DFT results

1. low quartz (O₂Si), Ag incorporated on the Si sublattice, charge +1, spin 1, about C1 symmetry, nucleus: O with 1 Si at 1.63 Å and 1 Ag at 1.89 Å, 3.15 Å from the atom with the most spin: r2SCAN on HSE06 geometries (remark: a lower, rearranged state exists; may be spin-contaminated) C_Q(¹⁷O) -8.34 MHz, spin density integrated over the atom's Voronoi cell 0.079 electrons
2. 4H-CSi, pair made of Mg incorporated on the Si sublattice and a C vacancy, 4H polytype, charge -2, Cs symmetry, local vibrational mode: the highest of 3, mostly of atoms other than the defect's Mg, in a phonon gap: r²SCAN (remark: its lab check passed, but had no case like this) harmonic frequency 700 cm⁻¹
3. pristine (001) facet of m-HfO₂, C atom (bonded to O and 2 C, and to O of the surface) of intact adsorbed hexafluoroacetylacetone (enol), areal coverage of 0.95 per square nanometer: r2SCAN ΔSCF on r2SCAN+rVV10 geometries (remark: its lab check passed, but had no case like this; the surface is metastable, as it has a lower form; at best metastable, as a reacted form is lower; a bond of the surface opens) binding energy E_b of the carbon 1s level with respect to the vacuum level of the surface without adsorbates (calibrated to one measured line) 294.44 eV
4. amorphous oxide of Ga and Zn in the atomic ratio 1:5, Zn atom (bonded to 5 O; 3.11 Å from the defect) at interstitial H (charge -1; as H on metal; nearest metals Zn at 1.6 Å, Zn at 1.8 Å, Zn at 3.1 Å, Zn at 3.2 Å and Ga at 3.3 Å): r²SCAN (remark: such values missed their lab check; a learned potential made the glass; usually not the lowest form at this charge) ⁶⁷Zn quadrupolar coupling constant C_Q -21.2 MHz, quadrupole asymmetry parameter η 0.81
5. bare monoclinic ZrO2(-111), surface Zr atom (bonded to 6 O, and to C of the adsorbate; 0.8 Å below the adsorbate-free surface's top heavy atom) beside intact adsorbed InMe3, coverage 0.75 per nm²: r2SCAN ΔSCF on r2SCAN+rVV10 geometries (remark: its lab check passed, but had no case like this; its calibration, in a metal, may not carry over; less sure for a transition metal in a compound) binding energy E_b of the zirconium 3d5/2 level with respect to the vacuum level of the surface without adsorbates (calibrated to one measured line) 186.78 eV
6. Si(110) surface with Cl termination, neutral Te atom on Si's site, slab model with a 1.25 nm² lateral cell: RPBE//r2SCAN+rVV10 (remark: r2SCAN+rVV10 missed its lab check; includes the strain of a crowded layer) segregation energy, 6th atomic layer → first (top) atomic layer (negative = favourable) -1.33 eV, ΔE_seg(L6→L2), negative for favourable segregation -0.44 eV, E_seg (layer 6 → layer 3), negative if favorable -0.07 eV, energy of the atom in the fourth layer relative to the sixth layer -0.07 eV, E_seg, sixth layer → top layer, with the top-site Cl released as ½ Cl₂ gas (negative = favourable) -0.68 eV
7. OH-terminated anatase TiO₂(001) (4.7 terminal OH nm⁻²), C atom (bonded to 3 H and C) of intact adsorbed butanal, areal coverage of 0.78 per square nanometer: HSE06 ΔSCF on r2SCAN+rVV10 geometries (remark: not checked against measurements; the real surface's full reconstruction is left out; at best metastable, as a reacted form is lower; a bond of the surface opens) core-level C 1s binding-energy shift (relative to C bonded to 3 H and C in gaseous butanal) -0.23 eV
8. bare NiSi(010), in the setting Pnma, whose b is the shortest axis, N atom (in C8H24N4Ta; bonded to 2 C and Ta; one of 2 alike) of reacted Ta(NMe2)5 (split into C8H24N4Ta (on Ni and Si) and C2H6N (on Ni and Si)), coverage 0.44 per nm²: RPBE ΔSCF on r2SCAN+rVV10 geometries (remark: its lab check passed, but had no case like this; the thin slab distorts; the surface is metastable, as it has a lower form; other products may be lower; a charge-transfer final state, so the main line may lie higher) N 1s core-level binding energy (CLBE, Fermi-level reference, aligned to one measured peak) 398.53 eV
9. β-Ga2O3 (C2/m) with Pb on 1.67% of the Ga sites (6.3×10²⁰ cm⁻³), periodic array of neutral dopants, site beside 6 O, at the undoped r2SCAN lattice, site symmetry m, no spin-orbit coupling: r²SCAN (remark: not checked against measurements; another form is close in energy, and other methods may prefer it) calculated mean energy of the minority-spin Pb s level in the gap (above the valence band edge) 2.74 eV, calculated bottom of the minority-spin Pb s level in the gap (above the valence band edge) 2.50 eV, calculated top of the minority-spin Pb s level in the gap (above the valence band edge) 2.79 eV, filling of the minority-spin Pb s level in the gap 0.0 %, share on Pb of the minority-spin Pb s level in the gap 35 %
10. non-crystalline MgAl₂O₄, one triplet O2 molecule, in the limiting constriction of one cell, whose centre lies 1.05 Å from the nearest atom of the undistorted network, shortest contact 2.02 Å for O···Al: rev-vdW-DF2 on r2SCAN+rVV10 geometries (remark: not checked against measurements; a learned potential made the glass; bonds of the glass change; the search can miss sites where the gas takes an electron or reacts; for the intact gas, which may also react with the glass; what the saddle joins is unconfirmed; the gas is partly an ion, which semilocal DFT favours; some of the gas's spin passes to the glass; another electronic state may be lower; a lower path may be missing; the top is approximate, as no saddle converged) E_TS − E_gas for permeation (TS: highest point of the easiest path through the glass, gas: free-gas reference state) 3.28 eV, migration energy E_m (deepest site to the peak of the lowest-barrier path across the glass) 1.84 eV
11. 3-atom Sb cluster adsorbed on H-passivated Si(100)-2×1, one H bonded to every dimer atom, lowest total energy among the structures sampled, no cluster-surface reaction: rev-vdW-DF2 (remark: the same calculation in r2SCAN+rVV10 missed its lab check; rests on an intact structure that is metastable against reacting with the surface) cluster binding energy per atom vs. separated adatoms on the surface (positive = bound) 1.55 eV, dissociation energy for loss of one atom as an isolated adatom 2.04 eV, mean adsorption energy per atom relative to free atoms (positive = exothermic) 2.04 eV
12. cubic O₃Y₂ (space group Ia-3, No. 206), Al incorporated on the Y sublattice, charge +2, spin 1, on the Y site with 6 O at a mean 2.28 Å, about C2 symmetry, nucleus: Y with 6 O at 2.22 to 2.43 Å, 2.24 Å from the atom with the most spin, mean of 2 alike: HSE06 spin density integrated over the atom's Voronoi cell -0.014 electrons, PAW-sphere s spin population of the atom -0.002 electrons, l = 1 component of the spin population in the atom's PAW sphere -0.007 electrons, d contribution to the site's PAW-sphere spin magnetisation -0.016 electrons
13. MgO (space group Fm-3m, No. 225), pair made of Ga incorporated on the Mg sublattice and an O vacancy, charge -1, atom: Ga with 5 O at 2.31 to 2.49 Å and 8 Mg at 2.86 to 2.98 Å, part of the defect: r2SCAN ΔSCF (remark: such values missed their lab check, which had only other elements) Ga 2p BE shift referenced to the gallium-on-magnesium defect with charge +1 -3.15 eV, initial-state contribution to the Ga 2p core-level shift relative to substitutional Ga on the Mg site in charge state +1 -2.26 eV, final-state screening term in ΔE_B(Ga 2p) relative to Ga_Mg(q = +1) -0.89 eV
14. product complex of the gas-phase ligand exchange Rh(Me-amd)(CO)2 + Al(CH3)3 → Rh(CH3)(CO)2 + Al(Me-amd)(CH3)2, singlet; Me-amd: N,N'-dimethylacetamidinate: r2SCAN-D4//ωB97X-D3(BJ) (remark: not checked against measurements) enthalpy relative to the separated reactants at 298 K -155.8 kJ/mol
15. Aurivillius-phase Bi₂O₉SrTa₂ (space group Cmc2₁, No. 36), Co at an interstitial site, best-case growth conditions for incorporation, μ_Co = -0.24 eV with the elemental standard state as zero: r2SCAN with HSE06 band edges (remark: a lower state may be missing; not checked against measurements) defect formation energy ΔH_D,q (q = +4, E_F = E_V) -6.66 eV, defect formation energy ΔH_D,q (q = +3, E_F = E_V) -5.33 eV, defect formation energy ΔH_D,q (q = +2, E_F = E_V) -3.31 eV, defect formation energy ΔH_D,q (q = +1, E_F = E_V) -0.77 eV, defect formation energy ΔH_D,q (q = -1, E_F = E_V) 6.72 eV, formation energy (E_F = E_g/2) 0.32 eV
16. hafnon (HfO₄Si), pair made of P incorporated on the Si sublattice and Y incorporated on the Hf sublattice, charge -1, spin 1/2, about C1 symmetry, nucleus: P with 4 O at 1.58 to 1.68 Å, part of the defect and with the most spin: PBEsol on HSE06 geometries (remark: this charge is never the stable one) spin density integrated over the atom's Voronoi cell 0.447 electrons